First-principles data

Ag₂Zn₃Al (C2/c) was studied in r2SCAN meta-GGA, where its shortest Zn–Al distance equals 2.68 Å, its dNN(Zn–Zn) equals 2.70 Å and its shortest Ag–Al distance equals 2.73 Å.

Ba₂CaIr (Immm) was studied in r²SCAN+rVV10, where its shortest Ca–Ir distance equals 2.84 Å and its shortest Ba–Ir distance equals 3.00 Å.

Ti₄MoBi₂ (I4/mcm) was studied in r2SCAN meta-GGA, where its dNN(Mo–Mo) equals 2.56 Å, its shortest Ti–Mo distance equals 2.69 Å and its shortest Ti–Bi distance equals 2.92 Å.

Within r2SCAN meta-GGA, HfZr3Sn2C2 (P3m1) is found to have a shortest Hf–C distance of 2.28 Å, a shortest Zr–C distance of 2.31 Å, a shortest Hf–Sn distance of 3.07 Å and a shortest Zr–Sn distance of 3.10 Å.

Within r2SCAN meta-GGA, Y₈Pd₂₄Al (Pm3̄m) is found to have a shortest Pd–Al distance of 2.40 Å, a dNN(Pd–Pd) of 2.77 Å and a shortest Y–Pd distance of 2.91 Å.

MgPd6Ga5 (Cmmm) was studied in r2SCAN meta-GGA, where its shortest Pd–Ga distance equals 2.60 Å and its shortest Mg–Pd distance equals 2.71 Å.

Within r²SCAN+rVV10, K₃Y₃MnS₈ (R3̄m) is found to have a shortest Mn–S distance of 2.45 Å, a shortest Y–S distance of 2.71 Å and a shortest K–S distance of 3.13 Å.

AlTe (aluminium monotelluride) (P6̄m2) was studied in r²SCAN+rVV10, where its dNN(Al–Al) equals 2.56 Å and its shortest Al–Te distance equals 2.68 Å.

Rb₃NaAu₂As₂ (Pm) was studied in r²SCAN+rVV10, where its shortest Au–As distance equals 2.50 Å, its shortest Na–As distance equals 3.16 Å, its shortest Rb–As distance equals 3.36 Å and its shortest Rb–Na distance equals 3.45 Å.

Within r2SCAN meta-GGA, Y₈RuZn₂ (C2/m) is found to have a shortest Y–Zn distance of 2.83 Å and a shortest Y–Ru distance of 2.85 Å.

NiInSn₃ (C2/m) was studied in r2SCAN meta-GGA, where its shortest Ni–Sn distance equals 2.59 Å and its shortest Ni–In distance equals 2.63 Å.

Within r²SCAN+U+rVV10, Tl₂CoCl₂F₂ (C2/m) is found to have a shortest Co–F distance of 1.97 Å, a shortest Co–Cl distance of 2.50 Å and a shortest Tl–F distance of 2.58 Å.

Within r2SCAN meta-GGA, Zr4CS (C2/m) is found to have a shortest Zr–C distance of 2.33 Å and a shortest Zr–S distance of 2.53 Å.

Within r²SCAN+rVV10, Y₅BiSe₄ (C2/m) is found to have a shortest Y–Se distance of 2.85 Å and a shortest Y–Bi distance of 3.05 Å.

Bi₆ZnO₈(SO₄)₂ (C2) was studied in r2SCAN meta-GGA, where its shortest S–O distance equals 1.46 Å, its shortest Zn–O distance equals 1.87 Å and its shortest Bi–O distance equals 2.13 Å.

Within r²SCAN+rVV10, Cs₂SrInSb₂ (Ibam) is found to have a shortest In–Sb distance of 3.12 Å, a shortest Sr–Sb distance of 3.28 Å and a shortest Cs–Sb distance of 3.81 Å.

WMnIr₆ (P6̄m2) was studied in r2SCAN meta-GGA, where its shortest Mn–Ir distance equals 2.69 Å, its dNN(Ir–Ir) equals 2.70 Å and its shortest W–Ir distance equals 2.70 Å.

Within r²SCAN+rVV10, Cs₂NaBi (Cmcm) is found to have a shortest Na–Bi distance of 3.07 Å and a dNN(Cs–Cs) of 3.95 Å.

Li₂FeV(P₂O₇)₂ (P1) was studied in r²SCAN+U, where its shortest P–O distance equals 1.51 Å, its shortest Li–O distance equals 1.94 Å, its shortest Fe–O distance equals 1.95 Å and its shortest V–O distance equals 1.96 Å.

CaAg₆Ga₆ (Immm) was studied in r2SCAN meta-GGA, where its dNN(Ga–Ga) equals 2.63 Å, its shortest Ag–Ga distance equals 2.69 Å, its dNN(Ag–Ag) equals 2.83 Å and its shortest Ca–Ag distance equals 3.23 Å.

Na₂FeS₂ (Ibam) was studied in r2SCAN meta-GGA, where its shortest Fe–S distance equals 2.33 Å and its shortest Na–S distance equals 2.80 Å.

Within r2SCAN meta-GGA, NpCo₂GeC (Cmcm) is found to have a shortest Co–C distance of 1.76 Å, a shortest Co–Ge distance of 2.39 Å and a shortest Np–C distance of 2.60 Å.

SrNbSbO6 (P-31c) was studied in r2SCAN meta-GGA, where its shortest Sb–O distance equals 1.99 Å, its shortest Nb–O distance equals 2.00 Å and its shortest Sr–O distance equals 2.56 Å.

LaY₅Au₆ (Cmmm) was studied in r2SCAN meta-GGA, where its shortest Y–Au distance equals 3.05 Å and its shortest La–Au distance equals 3.20 Å.